amorphous InGaZnO4 (a-InGaZnO4), O atom (neighbours Zn at 1.87 Å (which has 4 O), Ga at 1.89 Å (4 O), In at 2.21 Å (6 O); 2.16 Å from the defect) at an O vacancy holding two H (charge 0; as two H on metals; the missing O was bonded to 1 In and 2 Ga; nearest metals Ga at 2.0 Å, Ga at 2.0 Å, In at 2.4 Å, Zn at 2.9 Å and Zn at 3.0 Å)
functional: r²SCAN
remark: such values missed their lab check; a learned potential made the glass
quadrupole coupling C_Q of ¹⁷O: 4.29 MHz
field-gradient asymmetry η: 0.13